Computed values

According to GGA-PBE, neutral antisite Ge on the Si sublattice (site 4 of 7) in Ge$_3$Si$_7$ (Cm) (30-atom cell, Si-rich) has an E$_{form}$ of -0.02 eV.
According to MS2, a neutral P vacancy (site 4 of 6) in Al$_{12}$P$_9$Sb$_2$As (Cm) (24-atom cell, from the pure elements) (remark: doubtful: it includes the strain energy of another functional's geometry) has an E$_{form}$ of 4.58 eV.
At the GGA-PBEsol level, neutral antisite Ni on the Al sublattice in RhNiAl$_2$ (P4/mmm) (32-atom cell, from the pure elements) shows an E$_{form}$ of 1.42 eV.
According to GGA-PBEsol, a neutral Sb vacancy (site 2 of 2) in CdSb2TiS6 (R3) (30-atom cell, from the pure elements) has an E$_{form}$ of 2.19 eV.
According to GGA-PBE, a neutral Al vacancy in NiAs-type AlAs (P63/mmc) (72-atom cell, As-rich) (remark: doubtful: it includes the strain energy of another functional's geometry) has an E$_{form}$ of 0.98 eV.
At the PBE+D3(BJ) level, a neutral S-on-Se antisite (site 1 of 3) in InGa3Se3S (P3m1) (32-atom cell, from the pure elements) shows an E$_{form}$ of -0.27 eV.
According to MACE-MPA-0 (machine-learned potential), a neutral O vacancy (site 3 of 4) in HfSnSi$_2$O$_8$ (Cmm2) (24-atom cell, from the pure elements) has an E$_{form}$ of 4.87 eV.
At the GGA-PBE level, a neutral Se vacancy in Hg$_2$SSe (P3m1) (under -3% of biaxial strain in the (0001) plane, 36-atom cell, from the pure elements) (remark: doubtful) shows an E$_{form}$ of 0.89 eV.
At the GGA-PBE level, a neutral Ge vacancy in Ti$_4$Si$_3$Ge (Fmmm) (32-atom cell, from the pure elements) shows an E$_{form}$ of 1.77 eV.
At the GGA-PBEsol level, the point defect Vac_S^{0} (site 5 of 8) in a sheet of BiIr2NbS8 (36-atom supercell, referenced to the pure elements) shows an E$_{form}$ of 0.92 eV.
At the PW91 level, a neutral O interstitial in In$_2$GaAlP$_4$ (P$\bar{4}$2m) (32-atom cell, from the pure elements) (remark: doubtful: it includes the strain energy of another functional's geometry) shows an E$_{form}$ of -1.84 eV.
According to AM05, a neutral O vacancy (site 4 of 4) in Mg5Cd2O7 (C2/m) (42-atom cell, from the pure elements) (remark: doubtful: it includes the strain energy of another functional's geometry) has an E$_{form}$ of 4.27 eV.
According to GGA-PBEsol, a neutral N vacancy (next to 6 Hf) in Hf$_6$ZrInN$_8$ (I4/mmm) (32-atom cell, from the pure elements) has an E$_{form}$ of 3.59 eV.
According to AM05, a neutral H interstitial in fcc copper (27-atom cell, from the pure elements) (remark: doubtful: it includes the strain energy of another functional's geometry) has an E$_{form}$ of 0.38 eV.
According to GGA-PBE, a neutral Ga vacancy (7-fold site) in Ru$_3$Ga$_4$ (P$\bar{1}$) (35-atom cell, Ga-rich) (remark: doubtful: it includes the strain energy of another functional's geometry) has an E$_{form}$ of 1.87 eV.
At the r²SCAN level, a neutral Ge vacancy (site 6 of 9) in Ge9Sn (R3m) (30-atom cell, Sn-rich) (remark: doubtful: it includes the strain energy of another functional's geometry) shows an E$_{form}$ of 3.02 eV.
According to GGA-PBEsol, neutral antisite Cr on the Cu sublattice in CuCrO$_2$ (copper(I) chromite) (C2/m) (32-atom cell, from the pure elements) has an E$_{form}$ of 0.34 eV.
According to PET-OMat-S (machine-learned potential), a neutral Rh vacancy (site 2 of 2) in Rh$_6$PbGe (P$\bar{6}$m2) (24-atom cell, from the pure elements) has an E$_{form}$ of 0.70 eV.
According to GGA-PBEsol, a neutral Te vacancy in Mg$_2$STe (P3m1) (36-atom cell, from the pure elements) has an E$_{form}$ of 2.52 eV.
At the PET-OMat-S+D3(BJ) (machine-learned potential) level, a neutral W vacancy (site 1 of 2) in WSeS (tungsten sulfide selenide) (C2/m) (24-atom cell, from the pure elements) shows an E$_{form}$ of 5.27 eV.
At the GGA-PBEsol level, a neutral N vacancy (site 7 of 8) in In$_4$GaSc$_3$N$_8$ (P3m1) (48-atom cell, from the pure elements) shows an E$_{form}$ of 4.30 eV.
According to GGA-PBEsol, neutral antisite Pd on the Pt sublattice in L12 Pd$_3$Pt (32-atom cell, Pd-rich) has an E$_{form}$ of 0.02 eV.
According to GGA-PBE, neutral antisite Ti on the Al sublattice (next to 8 Al, 3 Nb and 1 Ti) in TiNbAl$_6$ (C2/m) (24-atom cell, from the pure elements) (remark: doubtful: it includes the strain energy of another functional's geometry) has an E$_{form}$ of 0.99 eV.
According to PET-MAD-S 1.6 (machine-learned potential), neutral antisite As on the Ga sublattice (site 3 of 5) in Ga$_5$AlAs$_6$ (P1) (24-atom cell, from the pure elements) has an E$_{form}$ of 2.17 eV.